Simulation summary

At the DD-RSH-CAM level, P on S's site in zinc-blende CdS in F-43m shows a r_min(P–S), charge state q = +3 of 2.02 Å, a displacement of P from the lattice site in charge state +3 of 1.30 Å, a r_min(P–S), charge state q = +2 of 2.10 Å, a displacement of P from the lattice site in charge state +2 of 1.12 Å, a r_min(P–S), charge state q = +1 of 2.20 Å and a displacement of P from the lattice site in charge state +1 of 0.70 Å.